Simulation summary

| formula | symmetry | method | result |
|---|---|---|---|
| orthorhombic NdRhZn | Pnma | r2SCAN | mean Bader charge (Nd) 1.42 e; mean Bader charge (Rh) -1.33 e; mean Bader charge (Zn) -0.08 e |
| tetragonal Y₂Ni₄ZnP₃ | P-4m2 | r2SCAN | mean Bader basin volume (Y) 14.0 Å³; mean Bader basin volume (Ni) 12.6 Å³; mean Bader basin volume (Zn) 12.7 Å³; mean Bader basin volume (P) 17.2 Å³ |
| Yb2Pd3AuSi4 | P-4m2 | r2SCAN | colour CIELAB (L*) 78; colour CIELAB (a*) 3; colour CIELAB (b*) 12; colour CIELAB (C*) 12 |
| orthorhombic Sr₂Cu₅Al₅ | Amm2 | r2SCAN | states at the Fermi level per eV per atom of its element (Sr 4d) 0.54; states at the Fermi level per eV per atom of its element (Cu 3d) 0.073; states at the Fermi level per eV per atom of its element (Al 3p) 0.33 |
| tetragonal LiLa₂Ir₄Ge₃ | P-4m2 | r2SCAN | states at the Fermi level per eV per atom of its element (La 5d) 0.57; states at the Fermi level per eV per atom of its element (La 4f) 0.079; states at the Fermi level per eV per atom of its element (Ir 5d) 0.41; states at the Fermi level per eV per atom of its element (Ge 4s) 0.049; states at the Fermi level per eV per atom of its element (Ge 4p) 0.38 |
| trigonal Cs₄Cu₆S₅ | P31m | r2SCAN + spin-orbit coupling | r2SCAN gap with the coupling 2.01 eV |
| orthorhombic Ba₃UN₄ | Fmm2 | r2SCAN | volume 20.8 Å³ per atom |
| MgAs2Te4 | R-3m | r2SCAN+rVV10 | quadrupole coupling size (As) 2.34 MHz; highest NQR line (As) 1.17 MHz |
| Y3Ni8Ga | R3m | r2SCAN | interband ε2 (3 eV) 14; interband ε2 (5 eV) 8.5 |
| tetragonal Ba₂CuZn₇ | P-4m2 | r2SCAN | electrons per atom (filled shells, Ba 5p) 6.0; band centre from the Fermi level (filled shells, Ba 5p) -13.60 eV; electrons per atom (filled shells, Cu 3d) 9.9; band centre from the Fermi level (filled shells, Cu 3d) -2.90 eV; electrons per atom (filled shells, Zn 3d) 10; band centre from the Fermi level (filled shells, Zn 3d) -7.35 eV |
| cubic NbMo | Pm-3m | r2SCAN | interband ε2 (0.5 eV) 47; interband ε2 (0.75 eV) 32; interband ε2 (1 eV) 27; interband ε2 (1.25 eV) 29; interband ε2 (1.5 eV) 27; interband ε2 (2 eV) 19 |
| hexagonal La₆RuGa₂ | P-62m | r2SCAN | nearest neighbours (La–Ru) 3.01 Å; nearest neighbours (La–Ga) 3.16 Å |
| Na2HAsO4 | P21 | r2SCAN + spin-orbit coupling | valence spin splitting 0.00 meV; conduction spin splitting 0.00 meV |
| Zr4InC2As | P-6m2 | r2SCAN | states at the Fermi level 0.41 per eV per atom |
| rhombohedral Li₄Y₃PuSe₈ | R-3m | r2SCAN | sizes of spin moments (with spin-orbit coupling, Pu) 4.62 μB |
| tetragonal Ru₂AlSn | P4/mmm | r2SCAN | electrons per atom (filled shells, Sn 5p) 2.4; band centre from the Fermi level (filled shells, Sn 5p) -4.48 eV |